DFT results

TlCsSiSeS2 [C2/m, no. 12] | r²SCAN+rVV10 | electrons per atom (filled shells, Se 4p): 4.7 | band centre from the valence band top (filled shells, Se 4p): -1.51 eV | electrons per atom (filled shells, S 3p): 4.7 | band centre from the valence band top (filled shells, S 3p): -2.38 eV
C6H13Cl2NO2PtS [P-1, no. 2] | r²SCAN+rVV10 | electrons per atom (filled shells, N 2p): 3.3 | band centre from the valence band top (filled shells, N 2p): -6.41 eV | electrons per atom (filled shells, H 1s): 0.6 | band centre from the valence band top (filled shells, H 1s): -5.39 eV | electrons per atom (filled shells, Pt 5d): 8.6 | band centre from the valence band top (filled shells, Pt 5d): -1.74 eV
chlorogermane [Cmc2_1, no. 36] | r²SCAN+rVV10 | electrons per atom (filled shells, Cl 3p): 5.4 | band centre from the valence band top (filled shells, Cl 3p): -1.43 eV
Sn2In2Ba [I4/mmm, no. 139] | r2SCAN meta-GGA | electrons per atom (filled shells, Ba 5p): 6.0 | band centre from the Fermi level (filled shells, Ba 5p): -14.49 eV | electrons per atom (filled shells, In 5s): 1.3 | band centre from the Fermi level (filled shells, In 5s): -5.46 eV | electrons per atom (filled shells, In 5p): 2.1 | band centre from the Fermi level (filled shells, In 5p): -3.35 eV
Pt2Pd2La3Ge4 [Immm, no. 71] | r2SCAN meta-GGA | electrons per atom (filled shells, La 5d): 2.0 | band centre from the Fermi level (filled shells, La 5d): -2.48 eV | electrons per atom (filled shells, La 4f): 0.2 | band centre from the Fermi level (filled shells, La 4f): -1.88 eV | electrons per atom (filled shells, Pd 4d): 9.2 | band centre from the Fermi level (filled shells, Pd 4d): -3.38 eV
Mg4Ga5Sn [P4/mmm] | r2SCAN meta-GGA | electrons per atom (filled shells, Ga 4s): 1.5 | band centre from the Fermi level (filled shells, Ga 4s): -5.79 eV | electrons per atom (filled shells, Ga 4p): 2.6 | band centre from the Fermi level (filled shells, Ga 4p): -3.18 eV | electrons per atom (filled shells, Sn 5s): 1.5 | band centre from the Fermi level (filled shells, Sn 5s): -6.47 eV
tetragonal YLF | r2SCAN meta-GGA | electrons per atom (filled shells, Y 4d): 0.9 | band centre from the valence band top (filled shells, Y 4d): -2.02 eV | electrons per atom (filled shells, F 2p): 5.6 | band centre from the valence band top (filled shells, F 2p): -1.18 eV
CrLa2B10 [Pbam, no. 55] | r2SCAN meta-GGA | electrons per atom (filled shells, La 5d): 1.7 | band centre from the Fermi level (filled shells, La 5d): -4.19 eV | electrons per atom (filled shells, La 4f): 0.2 | band centre from the Fermi level (filled shells, La 4f): -2.48 eV | electrons per atom (filled shells, Cr 3d): 4.8 | band centre from the Fermi level (filled shells, Cr 3d): -2.51 eV
ScAgP2O7 [C2, no. 5] | r2SCAN meta-GGA | electrons per atom (filled shells, Ag 4d): 9.9 | band centre from the valence band top (filled shells, Ag 4d): -1.43 eV | electrons per atom (filled shells, Sc 3d): 1.1 | band centre from the valence band top (filled shells, Sc 3d): -5.03 eV | electrons per atom (filled shells, P 3p): 1.1 | band centre from the valence band top (filled shells, P 3p): -6.78 eV
Ac3NdK4S8 [R-3m, no. 166] | r²SCAN+rVV10 | electrons per atom (filled shells, K 3p): 6.0 | band centre from the valence band top (filled shells, K 3p): -12.35 eV | electrons per atom (filled shells, Nd 5d): 1.7 | electrons per atom (filled shells, Ac 6d): 1.8 | electrons per atom (filled shells, Ac 5f): 0.5 | band centre from the valence band top (filled shells, Ac 5f): -1.62 eV
C16H12Cl2O3 [Cc, no. 9] | r²SCAN+rVV10 | electrons per atom (filled shells, Cl 3p): 5.1 | band centre from the valence band top (filled shells, Cl 3p): -3.11 eV
Sc6CS3 [P2_1/c, no. 14] | r2SCAN meta-GGA | electrons per atom (filled shells, Sc 3d): 1.9 | band centre from the Fermi level (filled shells, Sc 3d): -2.24 eV | electrons per atom (filled shells, C 2p): 3.5 | band centre from the Fermi level (filled shells, C 2p): -2.66 eV | electrons per atom (filled shells, S 3p): 4.7 | band centre from the Fermi level (filled shells, S 3p): -5.34 eV